Computed values

crystal  space group  theory  D(E) averaged from about 0.2 eV below to about 0.2 eV above EF [states/eV per atom]
zirconium titanium nitride Zr3TiN4  I4/mmm  DFT-r2SCAN  0.372